Relaxed structures from a DFT study of an N vacancy near the interface of Al2SiO5 on GaN(0001)

They can include metastable forms and reference structures, such as a clean host or a free molecule. Learned potentials proposed many of the starting structures, and made any amorphous part.

A periodic cell (Al60Ga150H8N149O152Si30, charge +3), relaxed in HSE06:
549
Lattice="11.037 11.47 0 -11.92 11.47 0 0.5053 -0.5656 23.5528" pbc="T T T"
N -4.244 8.604 0.05
N 7.228 8.602 0.047
N 0.992 10.139 0.044
N -8.317 12.382 0.02
N 3.138 12.394 0.031
N 2.699 3.982 0.08
N -3.415 5.556 0.085
N -1.199 7.857 0.066
N -10.475 10.111 0.051
N -2.098 10.875 0.077
N 9.357 10.861 0.067
N 0.022 13.135 0.061
N 2.248 15.431 0.087
N -3.851 17.022 0.08
N -1.64 19.313 0.073
N 0.461 1.668 0.151
Ga 3.631 7.54 0.518
Ga -3.456 12.199 0.488
Ga 7.994 12.192 0.481
Ga -6.515 12.961 0.488
Ga 4.929 12.963 0.49
Ga -4.347 15.201 0.537
Ga 7.102 15.213 0.535
Ga 3.193 19.003 0.519
Ga -0.85 3.061 0.578
Ga 1.411 5.313 0.606
Ga -1.619 6.029 0.596
Ga -4.795 6.831 0.621
Ga 0.584 8.34 0.649
Ga -5.629 9.832 0.551
Ga 5.838 9.831 0.551
Ga -8.651 10.542 0.579
Ga 2.813 10.557 0.583
Ga -9.613 13.679 0.622
Ga -1.238 14.474 0.637
Ga -7.4 15.995 0.568
Ga 4.053 15.986 0.575
Ga 0.971 16.758 0.621
Ga -2.049 17.466 0.606
Ga -5.23 18.292 0.614
Ga -2.548 9.091 0.716
Ga -0.333 11.383 0.713
Ga 1.795 13.661 0.685
Ga 0.144 19.774 0.657
Ga -2.998 20.531 0.717
Ga -0.793 22.779 0.652
N -3.893 3.744 2.514
N -7.867 7.564 2.53
N 3.61 7.562 2.527
N -5.637 9.881 2.526
N 5.842 9.881 2.525
N -3.451 12.161 2.476
N 8.025 12.159 2.48
N -6.527 12.915 2.481
N 4.95 12.914 2.478
N -4.326 15.21 2.513
N -0.828 3.012 2.58
N 1.422 5.294 2.576
N -1.661 6.047 2.566
N -4.763 6.812 2.583
N 0.559 8.334 2.586
N -2.538 9.106 2.635
N -8.726 10.62 2.557
N 2.754 10.618 2.551
N -0.348 11.379 2.632
N -9.615 13.668 2.604
N 1.846 13.662 2.612
N -1.235 14.45 2.588
N -7.414 15.967 2.552
N 4.058 15.971 2.551
N 0.979 16.763 2.578
N -2.099 17.508 2.569
N -5.201 18.278 2.578
N 0.116 19.801 2.596
N -2.978 20.569 2.641
N -0.802 22.826 2.624
Ga 0.503 1.708 2.7
Ga 8.43 13.937 3.145
Ga -6.082 14.701 3.15
Ga 5.37 14.698 3.147
Ga 2.752 4.019 3.165
Ga -0.339 4.8 3.184
Ga -3.445 5.533 3.168
Ga -6.54 6.288 3.162
Ga 4.942 6.298 3.151
Ga 1.883 7.074 3.223
Ga -1.209 7.833 3.215
Ga -4.325 8.595 3.196
Ga 7.141 8.589 3.187
Ga -7.394 9.332 3.168
Ga 4.071 9.342 3.166
Ga -10.465 10.1 3.213
Ga 1.001 10.121 3.228
Ga -2.128 10.903 3.216
Ga 9.322 10.89 3.203
Ga -5.196 11.651 3.154
Ga 6.254 11.654 3.162
Ga -8.261 12.382 3.174
Ga 3.193 12.394 3.189
Ga 0.083 13.172 3.243
Ga -3.009 13.938 3.166
Ga 2.3 15.463 3.186
Ga -0.781 16.232 3.206
Ga -3.878 16.993 3.172
Ga 1.447 18.52 3.22
Ga -1.652 19.276 3.223
N 2.736 3.998 5.14
N -0.329 4.774 5.143
N -3.43 5.519 5.136
N -6.532 6.288 5.126
N 4.943 6.305 5.118
N 7.138 8.594 5.145
N -7.412 9.353 5.14
N 4.066 9.353 5.135
N -5.187 11.639 5.121
N 6.281 11.654 5.13
N -8.282 12.387 5.147
N -2.999 13.934 5.125
N 8.462 13.922 5.116
N -6.092 14.699 5.12
N 5.371 14.695 5.112
N 2.297 15.454 5.147
N -3.878 16.997 5.135
N 1.865 7.057 5.173
N -1.209 7.847 5.165
N -4.322 8.591 5.152
N -10.48 10.119 5.176
N 0.988 10.122 5.177
N -2.111 10.894 5.163
N 9.353 10.896 5.163
N 3.186 12.398 5.15
N 0.094 13.165 5.189
N -0.779 16.23 5.154
N 1.439 18.519 5.17
N -1.654 19.303 5.177
Ga 4.559 4.552 5.77
Ga 1.436 5.294 5.814
Ga -1.69 6.104 5.774
Ga -4.78 6.806 5.764
Ga 6.706 6.797 5.763
Ga -7.828 7.561 5.796
Ga 3.639 7.58 5.794
Ga 0.558 8.354 5.824
Ga 8.879 9.044 5.796
Ga -2.56 9.116 5.791
Ga -5.645 9.858 5.787
Ga 5.813 9.868 5.787
Ga -8.706 10.601 5.845
Ga 2.75 10.622 5.817
Ga -0.344 11.383 5.825
Ga -3.421 12.161 5.791
Ga 8.014 12.152 5.817
Ga -6.455 12.913 5.778
Ga 4.935 12.92 5.778
Ga 1.865 13.675 5.808
Ga -1.233 14.445 5.783
Ga -4.311 15.208 5.763
Ga 7.083 15.23 5.767
Ga 4.05 15.983 5.769
Ga 0.988 16.723 5.792
Ga -2.106 17.492 5.774
Ga 0.128 19.74 5.828
Ga -1.087 3.255 5.899
Ga -9.217 13.79 5.948
Ga -0.888 22.451 5.973
N -0.786 2.974 7.724
N -3.876 3.728 7.711
N 4.496 4.507 7.717
N 1.435 5.273 7.744
N -1.647 6.032 7.708
N -4.775 6.795 7.712
N 6.701 6.796 7.71
N -7.836 7.562 7.739
N 3.643 7.561 7.737
N -2.551 9.094 7.741
N 8.928 9.098 7.742
N -5.656 9.868 7.738
N 5.823 9.868 7.738
N -3.426 12.158 7.737
N 8.052 12.155 7.75
N -6.545 12.931 7.719
N 4.938 12.933 7.722
N -1.228 14.448 7.731
N -4.325 15.202 7.714
N 4.059 15.98 7.719
N 0.991 16.745 7.735
N -2.092 17.509 7.713
N 2.311 2.204 7.783
N 0.565 8.357 7.772
N -8.733 10.613 7.792
N 2.746 10.615 7.78
N -0.355 11.375 7.787
N 11.12 11.362 7.807
N 1.861 13.674 7.775
N 0.124 19.832 7.772
Ga -3.434 5.536 8.312
Ga -5.195 11.66 8.349
Ga -3.871 17.001 8.308
Ga 0.522 1.694 8.391
Ga -2.578 2.46 8.412
Ga 2.758 4.044 8.436
Ga -0.317 4.792 8.39
Ga -6.535 6.276 8.403
Ga 4.944 6.288 8.406
Ga 1.888 7.074 8.395
Ga -1.206 7.834 8.364
Ga -4.323 8.578 8.361
Ga 7.14 8.575 8.366
Ga -7.397 9.312 8.438
Ga 4.063 9.329 8.429
Ga -2.128 10.87 8.424
Ga 6.253 11.662 8.353
Ga 3.191 12.392 8.412
Ga 0.078 13.168 8.391
Ga -2.983 13.944 8.375
Ga -6.093 14.72 8.371
Ga 5.367 14.716 8.37
Ga 2.307 15.472 8.394
Ga -0.77 16.226 8.357
Ga 1.451 18.516 8.394
Ga -1.65 19.284 8.368
Ga -10.462 10.11 8.518
Ga 0.987 10.144 8.471
Ga 9.305 10.857 8.47
Ga -8.251 12.361 8.452
N -3.404 5.542 10.229
N -3.849 17.015 10.228
N 0.503 1.693 10.33
N -2.529 2.488 10.344
N -0.313 4.751 10.311
N 1.889 7.05 10.318
N -1.173 7.808 10.291
N -4.338 8.566 10.295
N 7.139 8.566 10.297
N -5.212 11.697 10.264
N 6.266 11.697 10.268
N 0.06 13.164 10.35
N -2.972 13.961 10.33
N -6.11 14.735 10.31
N 5.373 14.736 10.309
N -0.754 16.225 10.301
N 1.448 18.524 10.318
N -1.618 19.283 10.296
N 2.736 4.006 10.374
N 4.936 6.254 10.357
N -7.41 9.296 10.383
N 4.067 9.294 10.377
N -2.17 10.858 10.397
N 9.305 10.858 10.417
N -8.28 12.384 10.391
N 3.197 12.385 10.377
N 2.297 15.476 10.357
N 4.496 17.726 10.356
N -10.502 10.172 10.493
N 0.976 10.172 10.478
Ga 2.287 2.204 10.9
Ga -3.889 3.799 10.869
Ga -1.655 6.044 10.862
Ga -4.762 6.776 10.891
Ga 6.718 6.772 10.892
Ga 0.577 8.327 10.944
Ga -5.631 9.881 10.902
Ga 5.836 9.88 10.904
Ga 4.957 12.937 10.945
Ga 1.843 13.674 10.886
Ga -4.318 15.263 10.858
Ga -2.091 17.503 10.853
Ga -0.78 3.007 10.995
Ga 1.427 5.309 10.986
Ga -2.571 9.02 10.997
Ga 8.902 9.006 11.01
Ga -0.435 11.411 11.047
Ga -3.479 12.185 10.963
Ga 7.983 12.18 10.986
Ga -6.506 12.937 10.953
Ga -1.219 14.476 10.98
Ga 0.986 16.767 10.966
Ga 0.133 19.782 10.955
Ga 4.505 4.509 11.065
Ga -7.845 7.514 11.114
Ga 3.631 7.52 11.113
Ga -8.658 10.583 11.135
Ga 2.81 10.592 11.115
Ga 11.042 11.408 11.062
Ga 4.052 15.976 11.051
H -2.452 8.646 12.477
H -2.894 20.124 12.492
O -5.462 10.356 12.605
O 6.037 10.358 12.602
O 2.234 2.08 12.747
O -3.902 3.826 12.709
O -1.686 5.666 12.691
O -4.625 6.399 12.669
O 0.951 8.184 12.742
O 1.792 13.562 12.742
O -4.346 15.3 12.702
O -2.127 17.143 12.691
O -5.071 17.874 12.672
O 0.515 19.672 12.748
O -3.57 12.555 12.825
O 7.911 12.561 12.838
O -6.459 13.293 12.802
O 5.018 13.294 12.798
O -0.388 0.387 12.896
O -0.365 3.158 12.878
O 4.155 4.154 12.921
O 1.169 5.449 12.87
O 3.552 7.048 12.878
O 3.305 10.435 12.875
O -8.179 10.453 12.892
O -0.832 11.852 12.893
O -0.812 14.634 12.876
O 3.715 15.629 12.916
O 0.734 16.931 12.859
O 3.115 18.536 12.884
Al -4.797 13.733 13.419
Al 6.67 13.733 13.427
Al 0.621 1.781 13.533
Al -0.357 4.83 13.513
Al -3.278 5.427 13.516
Al 0.175 13.253 13.516
Al -0.788 16.305 13.496
Al -3.72 16.901 13.508
Al -8.049 13.707 13.61
Al 3.42 13.708 13.602
Al 2.156 6.634 13.803
Al 1.719 18.107 13.802
Al -2.411 11.654 13.88
Al 9.066 11.658 13.895
O -3.326 10.088 13.998
O 8.155 10.094 14.011
Si -5.012 10.076 14.089
Si 6.468 10.08 14.092
Si 0.556 8.814 14.176
Si 0.117 20.288 14.186
Al -5.119 7.037 14.272
Al 6.362 7.043 14.277
O 1.341 10.194 14.438
Si -8.606 10.799 14.392
Si 2.873 10.792 14.372
Si 3.844 16.227 14.449
Si 4.284 4.76 14.454
O -0.979 8.864 14.471
O -10.136 10.198 14.458
O -1.419 20.348 14.472
O -3.347 7.023 14.611
O -5.523 8.645 14.599
O 5.951 8.651 14.601
O 3.016 12.36 14.632
O -3.787 18.506 14.61
O -8.462 12.369 14.653
O 5.564 5.602 14.831
Al -2.638 8.625 14.844
O 5.128 17.063 14.83
O -2.655 4.469 14.861
Al 8.844 8.63 14.852
O -3.128 15.954 14.87
O 2.953 5.495 15.106
O 1.171 7.539 15.067
O -4.78 13.875 15.088
O 6.696 13.881 15.095
O -7.811 14.715 15.137
O 3.659 14.715 15.133
O 2.52 16.975 15.105
O 0.725 19.006 15.07
O 0.795 1.737 15.199
O -5.425 11.178 15.159
O 6.055 11.187 15.158
O 0.349 13.208 15.186
O -0.267 5.266 15.28
O -0.714 16.733 15.268
O -2.188 12.231 15.453
O 9.295 12.242 15.464
O -7.91 10.288 15.843
O 3.567 10.287 15.829
Si -1.692 4.775 16.049
Si -2.136 16.241 16.036
Al 0.116 6.777 16.428
O -2.868 9.223 16.411
O 8.624 9.23 16.42
Al -0.332 18.244 16.434
Al 1.105 0.888 16.606
Al -6.282 11.083 16.648
Al 5.183 11.095 16.639
Al 0.657 12.336 16.58
Si -5.207 13.909 16.584
Si 6.261 13.914 16.589
Al -8.214 13.856 16.746
O -6.566 12.982 16.842
O 4.898 12.994 16.842
Al 3.232 13.876 16.75
O -1.366 3.417 16.919
O -10.685 10.634 16.902
O 0.793 10.617 16.88
O -1.803 14.867 16.878
O 1.735 3.533 17.018
Al 2.765 5.032 16.977
O -1.782 6.138 16.957
Al -2.404 12.813 17.007
Al 9.065 12.795 17.027
O 1.322 14.996 16.994
Al 2.333 16.516 16.974
O -2.212 17.601 16.957
O -5.302 15.356 17.233
O 6.184 15.361 17.239
O -9.186 12.48 17.317
O 2.282 12.473 17.3
O 1.47 6.199 17.42
O -0.3 8.183 17.373
Al -8.802 10.657 17.392
Al 2.672 10.654 17.377
O 1.028 17.669 17.423
O -0.737 19.659 17.377
O -4.108 13.091 17.541
O 7.362 13.088 17.547
O 4.015 3.879 17.738
O 3.899 6.609 17.701
Al -0.209 14.73 17.728
O 3.58 15.367 17.737
O 3.453 18.094 17.714
Al 0.22 3.271 17.77
O -4.771 6.788 17.76
O 6.714 6.782 17.753
Si -3.321 9.7 17.826
Si 8.155 9.695 17.834
O -4.932 10.133 17.765
O 6.547 10.131 17.765
O -0.17 1.409 17.909
O -0.607 12.873 17.883
Si 0.415 9.447 17.957
Si -0.026 20.923 17.967
Al -3.044 6.748 18.225
O -9.437 9.072 18.188
O 2.043 9.069 18.177
O -7.246 10.808 18.21
O 4.228 10.806 18.198
O -2.531 11.185 18.217
O 8.949 11.185 18.23
Al -3.481 18.209 18.227
Al 2.424 7.34 18.439
Si -6.16 6.905 18.544
Si 5.32 6.897 18.531
Al 1.972 18.809 18.453
Al -6.356 15.552 18.594
Al 5.124 15.561 18.597
O 8.456 8.445 18.827
O -3.022 8.452 18.822
Al -6.022 10.068 19.219
Al 5.447 10.059 19.209
O -0.21 10.207 19.202
Al -1.156 11.62 19.248
O -0.597 15.569 19.203
O -0.645 21.678 19.221
O -0.152 4.088 19.271
O -2.643 5.324 19.273
O -6.508 8.309 19.31
O 4.965 8.302 19.29
Al 10.324 11.619 19.264
O -3.082 16.79 19.275
Al -4.377 13.199 19.393
Al 7.084 13.195 19.394
O -2.33 2.552 19.511
O -2.761 14.023 19.491
O 5.377 5.581 19.557
O -5.725 14.284 19.649
O 5.749 14.289 19.649
O 4.935 17.055 19.565
Si -1.739 4.103 19.7
Si -2.16 15.569 19.679
O 2.069 6.973 20.042
O -4.807 11.545 19.968
O 6.662 11.54 19.965
O 1.626 18.453 20.061
O -0.799 0.905 20.922
O -1.235 12.371 20.9
O -6.121 10.031 21.085
O 5.349 10.023 21.077
O -1.396 3.838 21.333
O 2.31 4.729 21.292
O -2.09 7.296 21.313
O 1.311 11.104 21.314
O 0.97 14.039 21.315
O -1.808 15.3 21.309
O 1.882 16.194 21.305
O -2.529 18.773 21.319
O 1.41 2.563 21.359
O -5.127 7.487 21.36
O 6.347 7.489 21.354
O 2.92 9.034 21.375
O -8.542 9.071 21.368
O -3.437 9.846 21.36
O 8.036 9.85 21.362
O -10.2 11.105 21.38
O -4.27 13.435 21.357
O 7.19 13.423 21.361
O -7.319 14.08 21.425
O 4.157 14.076 21.422
Al -2.074 2.151 21.51
Al 0.446 4.246 21.515
Al -5.819 5.868 21.506
Al 5.658 5.871 21.496
O 0.303 6.048 21.479
Si 2.4 6.363 21.484
O 4.039 6.673 21.511
Al -6.864 8.433 21.501
Al 4.603 8.432 21.513
O 0.224 8.663 21.462
Si -4.715 10.8 21.478
Si 6.75 10.798 21.474
Al -2.489 13.618 21.52
Si -5.686 14.399 21.503
Si 5.781 14.399 21.509
O -5.24 15.943 21.513
O 6.243 15.939 21.514
O -0.14 17.502 21.486
Si 1.965 17.82 21.494
O 3.6 18.151 21.515
O -0.211 20.119 21.472
Al 0.016 15.699 21.559
Al -3.551 8.13 21.698
Al 7.923 8.131 21.693
Al 0.805 0.999 21.796
Al 3.048 3.224 21.778
Si -9.956 9.582 21.822
Si 1.518 9.597 21.819
Al 0.386 12.462 21.756
Al 2.599 14.673 21.792
Si -0.604 7.33 21.86
Si -1.044 18.783 21.866
H -2.95 5.002 22.619
H -1.589 10.231 22.613
H 9.837 10.205 22.603
H -7.848 11.807 22.553
H 3.591 11.833 22.565
H -3.381 16.466 22.614
N -4.736 11.124 23.257
N 6.728 11.124 23.256
N -2.037 1.931 23.422
N 2.309 6.525 23.37
N -2.457 13.404 23.425
N -5.609 14.159 23.426
N 5.857 14.159 23.427
N 1.873 17.985 23.375
N 0.205 4.196 23.5
N -6.009 5.713 23.537
N 5.469 5.72 23.536
N -6.847 8.736 23.493
N 4.624 8.741 23.493
N -0.232 15.64 23.514
